{"formula": "Sn2GeSe3", "sg": "P3m1, no. 156", "case": "(11-20) surface plane, 6.2 Å thick layer", "xc": "HISS", "theoretical Eg^dir [eV]": 1.490}
{"formula": "ordered Mg0.5Zn0.5S", "sg": "Pnma, no. 62", "case": "(010) surface plane, 3.7 Å thick layer", "xc": "HISS", "remark": "doubtful: it includes the strain energy of another functional's geometry", "specific surface energy [J m-2]": 0.42}
{"formula": "MnCoO4", "sg": "C2/m", "case": "sheet, 1 layer", "xc": "HISS", "remark": "doubtful: this k-mesh is coarse for a metal", "EA [eV]": 6.73}
{"formula": "Mg6CrWN8", "sg": "Cm, no. 8", "xc": "HSE06", "average distance between Cr and its 4 nearest neighbours [angstrom]": 1.737, "average distance between W and its 4 nearest neighbours [angstrom]": 1.862}
{"formula": "ScSbSeTe2", "case": "As-for-Se substitution in a sheet, on 1 of 4 sublattice sites", "xc": "N12", "remark": "doubtful", "work function Φ [eV]": 4.72}
{"formula": "Ca3ZnAl3Ge2", "sg": "P-62m, no. 189", "case": "neutral Al-on-Ge antisite, 27 atoms/cell", "xc": "PBEsol", "density of states within about 0.4 eV of the Fermi energy [states/eV per atom]": 0.322}
{"formula": "Sc3P", "sg": "Pnma, no. 62", "case": "(010) surface plane, 4.1 Å thick layer", "xc": "PBEsol", "specific surface energy [J m-2]": 1.64}
{"formula": "Ag6Al", "sg": "R-3, no. 148", "case": "(11-20) surface plane, 3.8 Å thick layer", "xc": "LDA", "work function Φ [eV]": 4.53}
{"formula": "MgCe2Ni2", "sg": "P4/mbm", "case": "(100) surface, 7.4 Å film", "xc": "PBEsol", "average nearest-neighbour interatomic distance [angstrom]": 2.773, "film thickness (nucleus to nucleus) [angstrom]": 6.419, "minimum nearest-neighbour distance [angstrom]": 2.684}
{"formula": "TaVFe", "sg": "Imma, no. 74", "xc": "r2SCAN", "cell volume per atom [Å^3/atom]": 13.6}
{"formula": "Sr2CaAg2", "sg": "P4/mbm", "xc": "AM05", "density of states within about 0.4 eV of the Fermi energy [states/eV per atom]": 0.644}
{"formula": "Y2RhNiAl", "case": "(100) film, about 8 Å thick (on the ordered crystal's own axes), with Ga for the outermost Al", "xc": "r2SCAN", "work function Φ [eV]": 3.47}
{"formula": "Y2GeCl2", "sg": "R-3m, no. 166", "case": "neutral interstitial H atom, 35-atom supercell, referenced to the pure elements", "xc": "PET-OMat-S+D3(BJ) (machine-learned potential)", "defect formation enthalpy ΔHf [eV]": 0.13}
{"formula": "Hf3Si", "sg": "I4/mmm, no. 139", "case": "(100) surface plane, 6.2 Å thick layer", "xc": "SCAN+rVV10", "remark": "doubtful: it includes the strain energy of another functional's geometry", "specific surface energy [J m-2]": 1.99}
{"formula": "Ag2SiAs2", "sg": "I-42d, no. 122", "case": "(110) surface plane, 12.0 Å thick layer", "xc": "MACE-MPA-0 (machine-learned potential)", "specific surface energy [J m-2]": 0.39}
{"formula": "Mn3Fe3Ge2", "sg": "P-6m2, no. 187", "case": "neutral interstitial B atom, 24-atom supercell, referenced to the pure elements", "xc": "r2SCAN+rVV10", "remark": "doubtful: it includes the strain energy of another functional's geometry", "defect formation enthalpy ΔHf [eV]": 0.12}
{"formula": "Li2SnGeS4", "sg": "Cm", "case": "Ga substituting for Ge, 1 in 4", "xc": "TASK", "theoretical max. energy gap near EF [eV]": 2.679, "theoretical occupied-unoccupied gap [eV]": 0.000}
{"formula": "Au6AgSn8", "sg": "R-3, no. 148", "case": "(11-20) surface plane, 8.1 Å thick layer", "xc": "HSE06", "remark": "doubtful: it includes the strain energy of another functional's geometry", "specific surface energy [J m-2]": 0.54}
{"formula": "FrCs2NbO4", "sg": "I-42m, no. 121", "xc": "TASK", "remark": "doubtful", "orientationally averaged effective hole mass (harmonic average) [m_e]": 5.000}
{"formula": "Ta3WSe8", "sg": "Cm", "case": "neutral Se vacancy (site 4 of 8), 36-atom cell", "xc": "r2SCAN", "density of states within about 0.4 eV of the Fermi energy [states/eV per atom]": 0.314}
{"formula": "MnFeSi", "sg": "P-62m, no. 189", "xc": "PBEsol", "density of states within about 0.4 eV of the Fermi energy [states/eV per atom]": 0.806, "near-EF spin polarization [%]": 25.37, "highest spin moment of any atom [μB]": 2.623}
{"formula": "Ti4Cu3O12", "sg": "Im-3, no. 204", "case": "neutral O self-interstitial, 38-atom supercell, referenced to the pure elements", "xc": "PBEsol", "defect formation enthalpy ΔHf [eV]": 1.52}
{"formula": "TiZr2TaSe8", "sg": "C2/m, no. 12", "case": "Te-for-Se substitution (site 1 of 4), on 1 of 16 sublattice sites", "xc": "r2SCAN", "remark": "doubtful: it includes the strain energy of another functional's geometry", "substitutional energy [eV]": 0.65}
{"formula": "SrLaCu2Sb2", "sg": "P-3m1, no. 164", "case": "(11-20) surface plane, 6.6 Å thick layer", "xc": "MACE-MPA-0 (machine-learned potential)", "specific surface energy [J m-2]": 0.81}